Q: What does PBEsol give for Cd4S2SeTe [P3m1, No. 156] (-2% uniaxial strain along [0001])?
A: The lowest q = 0 optical phonon frequency ν_opt (minus sign if imaginary) is 23.63 1/cm.

Task: estimate the HISS result for TiPt2Al [P4/mmm, No. 123].
Answer: lowest q = 0 optical phonon frequency ν_opt (minus sign if imaginary) 82.90 1/cm

Task: estimate the PET-MAD-S 1.6 (machine-learned potential) result for WMo2Pt [Amm2, No. 38].
Answer: lowest q = 0 optical phonon frequency ν_opt (minus sign if imaginary) 77.36 1/cm

Q: What does SevenNet-0 (machine-learned potential) give for Y12TlSn3 [P4/mmm]?
A: The lowest q = 0 optical phonon frequency ν_opt (minus sign if imaginary) is 18.40 1/cm.

Task: estimate the rVV10 result for C6H8As2O4S [P21/m, No. 11].
Answer: lowest q = 0 optical phonon frequency ν_opt (minus sign if imaginary) -946.9 1/cm

Q: What does PET-MAD-S 1.6 (machine-learned potential) give for CaAuGe2 [Cmcm, No. 63]?
A: The lowest q = 0 optical phonon frequency ν_opt (minus sign if imaginary) is -56.52 1/cm.

Task: estimate the PET-OMat-S+D3(BJ) (machine-learned potential) result for AgCdAsS4 [I-4].
Answer: lowest q = 0 optical phonon frequency ν_opt (minus sign if imaginary) 42.38 1/cm

Task: estimate the MACE-MPA-0 (machine-learned potential) result for MnAl2GeO6 [R3, No. 146].
Answer: lowest q = 0 optical phonon frequency ν_opt (minus sign if imaginary) 157.4 1/cm

Q: What does rVV10 give for C3H20Cl2N2O5Pt [P-1]?
A: The lowest q = 0 optical phonon frequency ν_opt (minus sign if imaginary) is -145.2 1/cm.

Q: What does PBEsol give for Pb4MgSe2Te3 [I4mm, No. 107]?
A: The lowest q = 0 optical phonon frequency ν_opt (minus sign if imaginary) is 13.79 1/cm.

Task: estimate the r2SCAN+D3(BJ) result for C22H14N2 [P21/c] (at 1 GPa).
Answer: lowest q = 0 optical phonon frequency ν_opt (minus sign if imaginary) 45.49 1/cm

Task: estimate the r2SCAN+D3(BJ) result for C4H12F4O2Se2Sn2 [P-1, No. 2].
Answer: lowest q = 0 optical phonon frequency ν_opt (minus sign if imaginary) 49.84 1/cm

Task: estimate the SevenNet-l3i5 (machine-learned potential) result for Mn3Pb3Se5Te [P3m1, No. 156].
Answer: lowest q = 0 optical phonon frequency ν_opt (minus sign if imaginary) 25.40 1/cm

Task: estimate the r2SCAN+D3(BJ) result for coronene (C24H12) (at 2 GPa).
Answer: lowest q = 0 optical phonon frequency ν_opt (minus sign if imaginary) 50.84 1/cm

Task: estimate the SevenNet-l3i5 (machine-learned potential) result for CdHg2ZnTe4 [I-4, No. 82].
Answer: lowest q = 0 optical phonon frequency ν_opt (minus sign if imaginary) 23.25 1/cm

Q: What does PBEsol give for CoPb2 [C2/m, No. 12]?
A: The lowest q = 0 optical phonon frequency ν_opt (minus sign if imaginary) is 50.75 1/cm.

Q: What does GFN1-xTB (tight binding) give for Pb4GeSe3Te2 [R-3m]?
A: The lowest q = 0 optical phonon frequency ν_opt (minus sign if imaginary) is -197.7 1/cm.

Task: estimate the LDA result for SrAuSeF [P4/nmm].
Answer: lowest q = 0 optical phonon frequency ν_opt (minus sign if imaginary) -71.23 1/cm

Task: estimate the PET-OMat-S (machine-learned potential) result for MnPd3Co3Pt [P4mm, No. 99].
Answer: lowest q = 0 optical phonon frequency ν_opt (minus sign if imaginary) 93.84 1/cm

Task: estimate the PET-OMat-S (machine-learned potential) result for Cr3W2 [C2/m, No. 12].
Answer: lowest q = 0 optical phonon frequency ν_opt (minus sign if imaginary) 127.4 1/cm

Task: estimate the EAM (force field) result for Co2Al [P63/mmc, No. 194].
Answer: lowest q = 0 optical phonon frequency ν_opt (minus sign if imaginary) -107.2 1/cm

Q: What does MACE-MPA-0 (machine-learned potential) give for NaHgN3O6 [R3, No. 146]?
A: The lowest q = 0 optical phonon frequency ν_opt (minus sign if imaginary) is 44.97 1/cm.

Q: What does LDA give for Mg2SiSe4 [Fd-3m, No. 227]?
A: The lowest q = 0 optical phonon frequency ν_opt (minus sign if imaginary) is 56.41 1/cm.

Task: estimate the HSE06 result for HfMo5 [Cmmm, No. 65].
Answer: lowest q = 0 optical phonon frequency ν_opt (minus sign if imaginary) 154.7 1/cm